Calculated properties

Compound & Space group & Case & Method & Remark & Vacuum work function [eV] & expt. \\
\hline
RuPt₂ & I4/mmm, tetragonal & (001) slab, 11.7 Å slab & r2SCAN+SOC & - & 5.5 & - \\
HfTaNb & P3m1, trigonal & (112̄0) slab, 7.0 Å slab & DFT-HSE06 & - & 4.7 & - \\
Zr2TiC2 & C2/m & (010) surface, 7.0 Å film & HSE12s & - & 3.7 & - \\
CoPtNi₃ & R3m, rhombohedral & (112̄0) slab, 5.1 Å slab & DFT-r2SCAN & - & 4.6 & - \\
MgAg₃In₃ & - & film with its surfaces parallel to the (0001) planes, roughly 11 angstroms thick, using the ordered phase's crystallographic axes, outermost indium atoms replaced by tin & HSE12+SOC & doubtful: this k-mesh is coarse for a metal & 4.7 & - \\
ZrTa4C5 & I4/mmm & (001) surface, 11.2 Å film & optPBE-vdW & - & 3.8 & Ta0.8Zr0.2C (alloy): work function = 4.01 eV (polycrystal, 1800 K, effective work function for A = 120 A/cm2/K2, vacuum hot-pressed, thermionic emission) \\
ScIrCoSn & F4̄3m, cubic & (110) slab, 6.7 Å slab & DFT-r2SCAN & - & 4.1 & - \\
LaYCo₂ & Amm2, orthorhombic & (010) slab, 8.0 Å slab & DFT-PBEsol & - & 3.0 & - \\
ScAuIn & P-62m & (10-10) surface, 17.6 Å film & DFT-r2SCAN & - & 4.4 & - \\
Pt2PdIn4 & - & (10-11) film, about 7 Å thick (on the ordered crystal's own axes), with Mg for the outermost In & DFT-PBEsol & - & 3.7 & - \\
ScZrP₂ & R3̄m, rhombohedral & (112̄0) slab, 7.4 Å slab & DFT-PBEsol & - & 4.1 & - \\
Ba₂LaO₃ & Immm, orthorhombic & (010) slab, 10.6 Å slab & DFT-HSE06 & - & 2.5 & - \\
V4AlC2P & P-6m2 & (11-20) surface, 5.9 Å film & DFT-PBEsol & - & 4.1 & - \\
Y₂CuGa & - & film with its surfaces parallel to the (110) planes, approx. thickness 7 Å, In instead of the outermost Ga & rev-vdW-DF2 & - & 4.0 & - \\
PtPd₅Cu₆ & Cmmm, orthorhombic & (010) slab, 6.3 Å slab & DFT-r2SCAN & - & 5.0 & - \\
Sr₃Al₂Ge₄ & C2/m, monoclinic & (110) slab, 11.8 Å slab & DFT-HSE06 & doubtful: the differences between the cells may be largely numerical noise or rounding & 3.1 & - \\